| formula | space group | theory | volume [Å³ per atom] |
|---|---|---|---|
| half-Heusler TiIrSn | - | r2SCAN | 19.6 |
| PaPt6B2 | R-3m | r2SCAN | 15.4 |
| Al3BPN3 | P3m1 | r2SCAN | 10.9 |
| LaNi2ThN4 | I-42m | PBEsol | 12.6 |